DFT results

formula	symmetry	functional	formation energy from the elements [eV per atom]
monoclinic KZrSe₂F	No. 11	r2SCAN+rVV10	-2.25
orthorhombic SrYAuSi₃	No. 69	r²SCAN	-0.72
monoclinic Ru₂Rh₆Pt	No. 12	r²SCAN	0.00
cubic WZn₆	No. 225	r²SCAN	0.03
YCo9Ge4	I4/mcm	r²SCAN	-0.17
In12Sn6Bi	R-3m	r²SCAN	0.07
RbSiTe3	P-1	r2SCAN+rVV10	-0.52
rhombohedral Fe₆NiPt₁₂	No. 148	r²SCAN	-0.26